Calculated properties

## ReSSe, isolated sheet
HSE03 results
remark: doubtful: this k-mesh is coarse for a metal
workfunction: 4.6 eV

## MgZnO2 (#166), under uniaxial strain of +4.5% in the [0001] direction
rigid-ion Morse (force field) results
E_strained − E_unstrained: 16.59 meV/atom
axial stress under uniaxial loading (tensile positive): 12.94 GPa

## IrP2 (P21/c)
DFT (r2SCAN) results
direction-averaged hole mass m_h (harmonic mean): 0.432 m0

## LaTiO2Te (#123)
MACE-MPA-0 (machine-learned potential) results
elastic stiffness constant C11: 177.6 GPa
elastic stiffness constant C12: 156.3 GPa
elastic stiffness constant C13: 12.37 GPa
elastic stiffness constant C33: 125.9 GPa
elastic stiffness constant C44: -10.31 GPa

## SbTiO3 (#160)
AM05 results
DOS within ~0.2 eV of E_F: 0.705 states/eV per atom
spin polarization P close to the Fermi level: 95.30 %
largest local spin magnetic moment μ_spin: 0.835 μB

## InGaPAs (#1), P1 site ordering, fraction of unlike pairs = 58%
HSE06@PBE results
calculated band gap: 0.8 eV

## Zr2InS3 (#164), under an applied pressure of 1 GPa
DFT (LDA) results
mean atomic volume: 20 Å^3/atom

## LaBiRu2O6 (#155), under an applied pressure of 7.5 GPa
DFT-PBEsol results
a: 5.695 Å
lattice parameter c: 12.38 Å
crystal density: 9.256 g cm⁻³
average nearest-neighbor distance ⟨d_NN⟩: 2.071 Å
avg. NN distance at the Ru site (6 neighbors): 2.011 Å